First-principles data

## ZnGa$_{3}$ON$_{3}$ (space group P1)
r2SCAN results
Bader volume averaged over Zn sites: 10.6 Å³
Bader volume averaged over Ga sites: 9.3 Å³
Bader volume averaged over O sites: 12.9 Å³
Bader volume averaged over N sites: 13.7 Å³

## ZrAuZn (space group P6$_{3}$/mmc)
r2SCAN results
Bader volume averaged over Zr sites: 14.7 Å³
Bader volume averaged over Au sites: 23.8 Å³
Bader volume averaged over Zn sites: 14.1 Å³

## Mg$_{6}$ZnIn$_{2}$ (space group P$\bar{6}$2m)
r2SCAN results
Bader volume averaged over Mg sites: 8.4 Å³
Bader volume averaged over Zn sites: 45.5 Å³
Bader volume averaged over In sites: 48.6 Å³

## HfTiCAs (space group P$\bar{6}$m2)
r2SCAN results
Bader volume averaged over Hf sites: 12.3 Å³
Bader volume averaged over Ti sites: 9.3 Å³
Bader volume averaged over C sites: 14.6 Å³
Bader volume averaged over As sites: 22.2 Å³

## BaMg$_{3}$Pt$_{2}$ (space group C2/m)
r2SCAN results
Bader volume averaged over Ba sites: 27.1 Å³
Bader volume averaged over Mg sites: 7.7 Å³
Bader volume averaged over Pt sites: 43.2 Å³

## NaSn$_{2}$ (space group C2/m)
r2SCAN results
Bader volume averaged over Na sites: 11.2 Å³
Bader volume averaged over Sn sites: 38.7 Å³

## BaCaAg$_{2}$P$_{2}$ (space group P$\bar{3}$m1)
r2SCAN results
Bader volume averaged over Ba sites: 26.5 Å³
Bader volume averaged over Ca sites: 13.6 Å³
Bader volume averaged over Ag sites: 22.3 Å³
Bader volume averaged over P sites: 27.6 Å³

## HfCu$_{2}$P$_{2}$ (space group P$\bar{3}$m1)
r2SCAN results
Bader volume averaged over Hf sites: 13.0 Å³
Bader volume averaged over Cu sites: 12.1 Å³
Bader volume averaged over P sites: 19.4 Å³